Simulation summary

Crystal  Symmetry  Case  Method  Remark  Result
orthorhombic GdTeAt  Pmmn  -  r²SCAN+rVV10  -  V/N 40.2 Å³/atom
tetragonal Ba₂PdGa₃Ge₄  P-4m2  -  r²SCAN  -  Drude plasma frequency 3.89 eV; root-mean-square Fermi velocity 6.49 ×10⁵ m/s; ρ0λ product 26.1 ×10⁻¹⁶ Ω m²; minimum unscreened plasma frequency 1.21 eV; plasma frequency along the direction where it is highest 4.68 eV; resistivity scaling figure of merit ρλ for the best axis 18.8 ×10⁻¹⁶ Ω m²
KCN  Pmmn  -  r²SCAN  -  electric field gradient Vzz at K -0.82 ×10²¹ V/m²; (Vxx − Vyy)/Vzz at the K site 0.57; absolute value of eQV_zz/h at the potassium nucleus 1.19 MHz; highest pure quadrupole resonance frequency of potassium 0.629 MHz; electric field gradient Vzz at C -7.99 ×10²¹ V/m²; (Vxx − Vyy)/Vzz at the C site 0.01
monoclinic MoC₃OS₂Cl₇  Pc  -  r²SCAN+U+rVV10  -  electron effective mass for density of states calculations 4.3 m₀; conduction band effective density of states Nc at room temperature 2.2e+20 per cm³; energy separation to the next conduction band of the same spin 0.05 eV; absolute energy difference between the majority- and minority-spin conduction band edges 0.00 eV; mh* 35 m₀; mdh* 8.1 m₀
Sc2W3Si4  P21/c  -  r²SCAN  -  V/N 15.5 Å³/atom
cubic InCr₂Se₄  Fd-3m  -  r²SCAN  metallic, and in good metals electrons carry most of the heat  B/G 3.35; longitudinal elastic wave velocity (vl) 4.18 km s⁻¹; vt 1.93 km s⁻¹; average sound speed v_avg 2.18 km s⁻¹; θD 227 K; minimum phonon thermal conductivity 0.55 W/mK
monoclinic PdCrO₄  C2/c  -  r²SCAN shifted to the HSE06 gap  -  static refractive index n(0) 2.58; ε∞ 6.67; optical constant n at 589 nm 3.01; zero-frequency electronic birefringence Δn(0) 0.599; optical birefringence at 589 nm 0.929; photon energy at which the direct absorption coefficient reaches 1 μm⁻¹ 2.51 eV
Mg2ZrNbN4  P2/m  -  r²SCAN  -  PDOS(EF) of zirconium 4d orbitals per eV per atom of Zr 0.28; PDOS(EF) of niobium 4d orbitals per eV per atom of Nb 0.89; PDOS(EF) of nitrogen 2p orbitals per eV per atom of N 0.12
YPS4  P21/c  -  r²SCAN+rVV10  -  in-plane me* 1.2 m₀; electron effective mass for density of states calculations 1.4 m₀; conduction band effective density of states Nc at room temperature 4.1e+19 per cm³; splitting between the lowest and second-lowest conduction bands 0.15 eV; mh* 1.7 m₀; in-plane mh* 1.2 m₀
tetragonal MnCu₁₅Au₄  P4/mmm  -  r²SCAN  -  V/N 12.9 Å³/atom
tetragonal CaScZrIr₂  I-4m2  Ir-193 Moessbauer spectrometry  r²SCAN  -  Ir Mössbauer shift δ (w.r.t. Ir metal) 2.70 mm/s
rhombohedral PbSnTe₂  R3m  -  r²SCAN shifted to the HSE06 gap+SOC  -  ordinary-ray index of refraction at a wavelength of 589 nm 4.90; nc(589 nm) 4.59
cubic niobium nitride (NbN)  Fm-3m  -  r²SCAN  -  σ_abs/V for a small spherical nanoparticle in water at λ = 400–700 nm 15 μm²/μm³; σ_abs/V for a small spherical nanoparticle in water at λ = 700–1350 nm 0.65 μm²/μm³
Cs4B9Se9  P-1  -  r²SCAN+rVV10  -  electron occupation of the 5p subshell per cesium atom 6.0; mean energy of the filled cesium 5p states measured from the valence band edge -7.98 eV; electron occupation of the 2p subshell per boron atom 2.4; electron occupation of the 4p subshell per selenium atom 4.5; mean energy of the filled selenium 4p states measured from the valence band edge -2.19 eV
PrRu4B4  I41/acd  -  r²SCAN  -  nearest-neighbour spacing d(B–B) 1.82 Å; Ru–B nearest-neighbor distance 2.14 Å; Pr–Ru nearest-neighbor distance 2.96 Å
monoclinic Ag₅Au₅Zn₂  C2/m  -  r²SCAN  -  real part of the relative permittivity at 633 nm -18; Im(ε) at 633 nm 3.9